Computed values

Q: What does DFT-r2SCAN give for CrGe53 in F-43m?
A: The magnetisation μ0M is 0.00 T.

Q: What does DFT-r2SCAN give for BaNpO3 in Pm-3m (remark: the magnetic order is undecided)?
A: The magnetisation μ0M is 0.00 T.

Q: What does DFT-r2SCAN give for MnPdAs in P-62m (remark: the magnetic order is undecided)?
A: The magnetisation μ0M is 0.98 T, the spin polarization ratio at the Fermi energy (absolute value) is 75 % and the min(E_non-FM) − EFM is 4 meV per magnetic atom.

Q: What does DFT-r2SCAN give for Y8CoNi8Bi7 in F-43m?
A: The magnetisation μ0M is 0.00 T.

Task: estimate the DFT-r2SCAN result for LaIr2O6 in P-31m.
Answer: magnetisation μ0M 0.00 T and min(E_non-FM) − EFM -7 meV per magnetic atom